Q: What does v2-sregTM give for monoclinic Nb2NiBi [P21/m, no. 11] (-0.5% biaxial strain in the (010) plane)?
A: The density of states N(E) averaged over approximately EF ± 0.2 eV is 0.840 states/eV per atom.